Computed values

With vdW-DF3-opt2, we obtain for MgSrO₂ (space group P4/nmm, tetragonal) (remark: doubtful: the cell is unstable against strain in DFT) an elastic constant C11 of -803.0 GPa, an elastic constant C12 of 1085 GPa, an elastic constant C13 of 36.92 GPa, an elastic constant C33 of 196.5 GPa and an elastic constant C44 of 46.87 GPa.
With PET-OMat-S (machine-learned potential), we obtain for ordered Hf₀.₂₅Ti₀.₂₅Zr₁.₅Pd (space group I4mm, tetragonal) a bulk modulus of 119 GPa.
Calculations on W₂TiTa (space group Fm-3m, cubic) with PBEsol+SOC yield a density of states within about 0.2 eV of the Fermi level of 1.219 states/eV per atom and a mean Fermi velocity of 4.945 10⁵ m/s.
With HISS, we obtain for B2 ZnMn (at the lattice parameters of MnAl) a calculated band gap of 0.00 eV.
Calculations on Pt₂TiSe₄Te₂ (space group P-3m1, trigonal) (uniaxial strain ∥ [11-20]: +1%) with v2-sregTM yield a density of states within about 0.2 eV of the Fermi level of 0.346 states/eV per atom, a spin polarisation near the Fermi level of 52.82 % and a largest spin moment on one atom of 0.242 μB.
With GGA-PBEsol, we obtain for ordered Sn₀.₄Si₀.₂Ge₀.₄ (space group R3m, rhombohedral) (at a pressure of 6 GPa) (remark: without LO-TO splitting) a highest zone-center phonon frequency of 387 cm-1.
Calculations on Ti2Ta2N3 (space group I4/mmm) with GGA-PBEsol yield a density of states within about 0.2 eV of the Fermi level of 0.490 states/eV per atom, a shear modulus (Hill average) of 162.2 GPa, a Young's modulus (Hill average) of 410.8 GPa, an elastic constant C11 of 563.8 GPa, an elastic constant C12 of 135.2 GPa and an elastic constant C13 of 152.8 GPa.
With r²SCAN, we obtain for Al₄CuAg₂ (space group P4/mmm, tetragonal) a density of 5.666 g/cm³, a mean distance to the nearest neighbour of 2.630 Å, a lattice constant a of 4.268 Å, a lattice constant c of 6.229 Å and a mean distance from the Ag site to its 8 nearest neighbours of 2.642 Å.
Calculations on CuRb₂Br₃Cl (space group Amm2, orthorhombic) with HSE (remark: not the ground state) yield a largest spin moment on one atom of 0.560 μB.
Calculations on GaIn₂Ru₆Hf₃ (space group Immm, orthorhombic) with r2SCAN+SOC yield a calculated band gap of 0.00 eV.
Calculations on TaNi2Si2 (space group I4/mmm) (on the lattice of HfNi2Si2) with vdW-DF2 yield a density of states within about 0.2 eV of the Fermi level of 0.523 states/eV per atom.
With r²SCAN, we obtain for Cs2Be2BrCl5 (space group Cm) a mean distance from Cl to its nearest neighbour of 2.000 Å and a mean distance from Br to its nearest neighbour of 2.265 Å.
Calculations on TiNbGe (space group I4/mmm, tetragonal) with MACE-MPA-0 (machine-learned potential) yield a lowest optical phonon at the zone centre (negative if imaginary) of 93.84 cm⁻¹.
Calculations on In₂K₃Br₅ (space group I4/mmm, tetragonal) with BLYP yield a hole mass (harmonic mean over directions) of 0.528 m_e, a shear modulus (Hill average) of 7.92 GPa, a Young's modulus (Hill average) of 20.56 GPa, an elastic constant C11 of 27.01 GPa and an elastic constant C12 of 15.46 GPa.
With MGGAC, we obtain for ordered Mg₀.₅Cd₀.₂₅Zn₀.₂₅O (space group R3m, rhombohedral) a hole mass (harmonic mean over directions) of 1.184 m_e.
Calculations on SnAu₂Mg (space group P4/mmm, tetragonal) with GGA-PBEsol yield a density of states within about 0.2 eV of the Fermi level of 0.334 states/eV per atom, an elastic constant C11 of 121.6 GPa, an elastic constant C12 of 59.54 GPa, an elastic constant C13 of 91.25 GPa, an elastic constant C33 of 125.7 GPa and an elastic constant C44 of 17.77 GPa.
With r²SCAN, we obtain for PbTe (space group P63/mmc) (+1.2% biaxial strain in the (11-20) plane) a lowest optical phonon at the zone centre (negative if imaginary) of -40.94 cm⁻¹.
Calculations on Ta2Nb2CN3 (space group Amm2) with HSE yield a density of states within about 0.2 eV of the Fermi level of 0.353 states/eV per atom.
Calculations on ZnIn2SnO6 (space group R3) with PBEsol+D3 yield a hole mass (harmonic mean over directions) of 1.983 m_e, a shear modulus (Hill average) of 61.17 GPa, a Young's modulus (Hill average) of 162.9 GPa, an elastic constant C11 of 283.3 GPa and an elastic constant C12 of 148.8 GPa.
With HSE, we obtain for Zr₂BTe (space group P6₃/mmc, hexagonal) (remark: without LO-TO splitting) a highest zone-center phonon frequency of 521 cm-1.
With GGA-PBEsol, we obtain for CoNbSi (space group P4/nmm, tetragonal) a formation energy of -0.76 eV/atom.
With r2SCAN+D4, we obtain for GaInSrSe₄ (space group I222, orthorhombic) a mean electronic relative permittivity of 5.993 and a long-wavelength refractive index (mean over directions) of 2.448.
With LDA, we obtain for CdK₄AsP (space group R3m, rhombohedral) a volume of 34.0 Å³/atom.
With HSE, we obtain for La4Se3S (space group Pm-3m) (remark: doubtful: the k-mesh, or the interpolation on it, may be too coarse) a density of states within about 0.2 eV of the Fermi level of 0.598 states/eV per atom.
With GGA-PBEsol, we obtain for RuMoHf₂ (space group P4/mmm, tetragonal) a density of states within about 0.2 eV of the Fermi level of 0.970 states/eV per atom, a mean Fermi velocity of 4.632 10⁵ m/s, a shear modulus (Hill average) of 72.14 GPa, a Young's modulus (Hill average) of 192.4 GPa, an elastic constant C11 of 278.6 GPa and an elastic constant C12 of 166.7 GPa.
Calculations on Co₂MoTi₃ (space group P4/mmm, tetragonal) with MS-B86bl yield a volume of 13.9 Å³/atom.
Calculations on SrCaSn2N4 (space group P4mm) with HSE yield a volume of 16.0 Å³/atom.
With HISS, we obtain for Li2Cu2TiS4 (space group I-42m) a calculated smallest direct gap of 3.304 eV, a hole mass (harmonic mean over directions) of 0.801 m_e, a shear modulus (Hill average) of 20.94 GPa, a Young's modulus (Hill average) of 53.88 GPa, an elastic constant C11 of 89.63 GPa and an elastic constant C12 of 26.49 GPa.
Calculations on Si₄Ge₃C (space group Cm, monoclinic) with r²SCAN yield a density of states within about 0.4 eV of the Fermi level of 0.060 states/eV per atom, a highest zone-centre vibration of the computed cell of 715.2 cm⁻¹ and an energy of mixing from SiGe and SiC in the C2/m structure of 153.0 meV/atom.
Calculations on Ni₂CuMo (space group I4/mmm, tetragonal) (at the lattice parameters of MoPtNi₂) with LAK yield a density of states within about 0.2 eV of the Fermi level of 0.711 states/eV per atom, a mean Fermi velocity of 2.604 10⁵ m/s, a spin polarisation near the Fermi level of 38.28 % and a largest spin moment on one atom of 0.561 μB.
With MACE-MPA-0 (machine-learned potential), we obtain for NiIr₂ (space group P-3m1, trigonal) (uniaxial strain ∥ [11-20]: -1%) a volume of 13.4 Å³/atom.
Calculations on Sr2TiSnO6 (space group I4/m) with r²SCAN yield a density of 5.780 g/cm³, a mean distance to the nearest neighbour of 2.099 Å, a lattice constant a of 5.598 Å, a lattice constant c of 8.026 Å, a mean distance from Ti to its 6 nearest neighbours of 1.959 Å and a mean distance from Sn to its 6 nearest neighbours of 2.048 Å.